According to r2SCAN, InAlTe3 in Cc, monoclinic has a formation enthalpy of -0.5 eV per atom. At the HSE06 level, LiCuSnSe3 in Cm, monoclinic shows a formation enthalpy of -0.7 eV per atom. According to r²SCAN+rVV10, averaged at 300 K, TlOBr in R-3m, rhombohedral has a mean hole effective mass mh* of 3.225 m₀. At the r²SCAN+rVV10 level, ordered BiBr1.5Cl1.5 in P-3, trigonal shows a maximum zone-center phonon frequency without the nonanalytic correction of 277 cm^-1, a wavenumber of the most intense Raman band in the 120–400 cm⁻¹ region of 184 cm^-1, an absolute Raman efficiency of the dominant line in the 120–400 cm⁻¹ window of 2240.2 10⁻⁹ per cm and steradian, a total Raman efficiency S_tot in the 120–400 cm⁻¹ window without LO lines of 4747.4 10⁻⁹ per cm and steradian and an integrated intensity of the strongest Raman peak between 120 and 400 cm⁻¹ relative to the whole spectrum of 35 %. According to r2SCAN, SnGe2S3 in P3m1, trigonal has a volume per atom of 27 Å^3/atom. At the r²SCAN+rVV10 level, Ge23Si4 in Fd-3m, cubic shows a volume per atom of 22 Å^3/atom. At the r2SCAN level, Hg2MoO4·H2O in P1, triclinic shows a calculated smallest direct band-gap energy Eg,dir of 3.23 eV. According to r2SCAN, RbPt4Si3 in P4/mmm, tetragonal has a ρ_calc of 9.81 g/cm^3, an energy above the lowest-energy combination of other phases of 110 meV atom⁻¹, a cohesive energy per atom of 5.28 eV per atom and an electronic density of states at the Fermi level N(EF) of 0.31 per eV per atom. According to r²SCAN+rVV10, KNaAl2Te4 in I-4 has a minimum optical vibrational frequency of 38 cm^-1, a frequency of the highest optical mode at the Γ point (LO–TO splitting included) of 356 cm^-1 and a vibrational frequency of sodium moving in phase with its own copies of 114 cm^-1. According to r²SCAN+rVV10, KCu4Se3 in P4/mmm, tetragonal has a ρ_calc of 5.80 g/cm^3, an energy above the lowest-energy combination of other phases of 14 meV atom⁻¹, a cohesive energy per atom of 3.64 eV per atom and an electronic density of states at the Fermi level N(EF) of 0.36 per eV per atom. According to HSE06, NaMoO3F in C2/m, monoclinic has a formation enthalpy of -2.2 eV per atom. At the r²SCAN+rVV10 level, LiAlSnSe4 in I-4, tetragonal shows a formation enthalpy of -0.9 eV per atom. At the r²SCAN+rVV10 level, NaLi2NbSe4 in C2 shows a magnetic moment per atom of 0.0 μB/atom. According to r2SCAN, TmAg2AsS4 in P2, monoclinic (remark: 4f moments left out) has a magnetic moment per atom of 0.0 μB/atom. At the r²SCAN+rVV10 level, KBiS2 (potassium bismuth sulfide) in C2/c, monoclinic shows a largest principal effective mass of holes of 3.31 m₀, a splitting between the top two valence bands at the VBM of 0.34 eV, a smallest vertical gap to the next band up among states near the conduction band edge of 0.00 eV, a smallest separation ΔE_min to the next band for near-edge hole states of 0.26 eV and an averaged effective mass of the heavier carrier type (electron or hole) of 1.25 m₀. According to r2SCAN, NaLuRhH6 in F-43m, cubic has a volume per atom of 9 Å^3/atom. According to PBEsol, cubic nickel diphosphide in Pa-3, cubic has a formation enthalpy of -0.5 eV per atom. Measurements on NiP2 (C2/c) find a formation enthalpy of -40 kcal/mol (298 K). At the r²SCAN+rVV10 level, PtGa2Te4 in I4/m, tetragonal shows a ρ_calc of 6.91 g/cm^3, an energy above the lowest-energy combination of other phases of 80 meV atom⁻¹ and a cohesive energy per atom of 3.52 eV per atom. At the r2SCAN level, BaPd2Zn2 in I4/mmm, tetragonal shows an energy above the lowest-energy combination of other phases of 58 meV atom⁻¹ and an electronic density of states at the Fermi level N(EF) of 0.34 per eV per atom. According to HSE06, KYSiS4 in P2_1, monoclinic has a calculated band gap Eg of 3.8 eV. According to r2SCAN, Hf6OsSb2 in P-62m, hexagonal has a ρ_calc of 13.15 g/cm^3, a cohesive energy per atom of 6.25 eV per atom and an electronic density of states at the Fermi level N(EF) of 0.61 per eV per atom. According to r2SCAN, Tl2CoPt3Se6 in P-3m1, trigonal has a formation enthalpy of -0.5 eV per atom. According to HSE06, BaSb2Te2S2 in P2_1/m, monoclinic has a calculated smallest direct band-gap energy Eg,dir of 0.40 eV and a calculated electronic band gap Eg with SOC included of 0.23 eV. At the rev-vdW-DF2 level, LiBH4 (lithium borohydride) in P2_13, cubic shows a volume per atom of 8 Å^3/atom. At the r²SCAN+rVV10 level, PbSeO4 (lead selenate) in P2_1/c, monoclinic (window: 700 1400) shows a wavenumber of the most intense Raman band in the 700–1400 cm⁻¹ region of 845 cm^-1, an absolute Raman efficiency of the dominant line in the 700–1400 cm⁻¹ window of 507.8 10⁻⁹ per cm and steradian, a total Raman efficiency S_tot in the 700–1400 cm⁻¹ window without LO lines of 904.0 10⁻⁹ per cm and steradian, an integrated intensity of the strongest Raman peak between 700 and 1400 cm⁻¹ relative to the whole spectrum of 34 % and a maximum zone-center phonon frequency without the nonanalytic correction of 873 cm^-1. According to vdW-DF-cx, Mo2CCl2 in P-3m1, trigonal has a formation enthalpy of -0.6 eV per atom. According to r²SCAN+rVV10, Nb3O2Cl5 in Pnnm, orthorhombic has a calculated Kane energy EP of the lowest direct interband transition of 0.00 eV. According to HSE06, rock-salt barium oxide in Fm-3m, cubic has a calculated band gap Eg of 3.3 eV. As measured, BaO (Fm-3m) has a band gap of 3.9 eV. According to r²SCAN+U, averaged at 300 K, LaFe3O6 in C2/m, monoclinic has a mean hole effective mass mh* of 3.62 m₀. According to HSE06, La4BiO4(SO4)(OH)S2 in P21/c has a calculated smallest direct band-gap energy Eg,dir of 1.39 eV. According to r²SCAN with spin-orbit coupling, Cs2SnGeI6 in Cm has a r2SCAN spin splitting at the valence band maximum of 7 meV, a r2SCAN-calculated Rashba SOC parameter α of the VB edge of 0.89 eV Å, a fraction of the valence-band-edge spin texture along a single axis (r2SCAN) of 68 %, an overall proportion of VBM spin polarization along one axis from r2SCAN of 67 % and a r2SCAN spin splitting at the conduction band minimum of 64 meV. At the rev-vdW-DF2 level, Sr3Bi4I2 in I4/mmm, tetragonal shows a magnetic moment per atom of 0.0 μB/atom.